DFT results

AsCsSc2Te3Zr (space group R3m) was studied in r2SCAN, where its modulus of elasticity in shear equals 28 GPa and its elastic modulus (E) equals 71 GPa.
AlGe2MgNa2 (space group P-4m2) was studied in r2SCAN, where its modulus of elasticity in shear equals 24 GPa and its elastic modulus (E) equals 59 GPa.
OsPReSi2 (space group Pbcn) was studied in r2SCAN, where its modulus of elasticity in shear equals 131 GPa and its elastic modulus (E) equals 333 GPa.
GeS6Sc2Zn (space group P21/c) was studied in r2SCAN, where its modulus of elasticity in shear equals 20 GPa and its elastic modulus (E) equals 51 GPa.